DFT results

According to r²SCAN ΔSCF on r²SCAN+rVV10 geometries, a surface Ge atom (bonded to 3 Ge, and to Mo of the adsorbate; 0.5 Å below the adsorbate-free surface's top heavy atom) beside intact adsorbed MoO2Cl2 on adsorbate-free Ge(100) with buckled Ge-Ge dimers in a p(2×2) arrangement (0.78 nm⁻² coverage) (remark: its lab check passed, but had no case like this; a 3p hole stands in for the 3d one) has an E_B(Ge 3d5/2) (adsorbate-free surface E_vac = 0, calibrated to one experimental line) of 33.65 eV, a Ge 3d5/2 BE shift from the substrate signal of -0.15 eV, an initial-state contribution to the Ge 3d5/2 core-level shift relative to the substrate peak of -0.08 eV and a core-hole screening contribution to the Ge 3d5/2 BE shift relative to the substrate signal of -0.07 eV.